First-principles data

With r²SCAN+rVV10, we obtain for PdCoO2 delafossite (+1.2% shear deformation between [11-20] and [1-100]) a DOS within ~0.2 eV of E_F of 0.123 states/eV per atom, an energy relative to the unstrained structure of 0.430 meV per atom and a shearing stress (τ) of 1.197 GPa.